First-principles data

soda ash (C2/m, No. 12)
functional: PBE0
calculated smallest direct gap: 6.61 eV
density ρ: 2.54 g/cm³
signed distance to the hull of all other phases (positive above): -228 meV atom⁻¹
experiment: density = 2.533 g/cm³ (given as specific gravity)

C6Ca (R-3m, No. 166)
functional: r2SCAN+rVV10
ΔHf: -0.1 eV per atom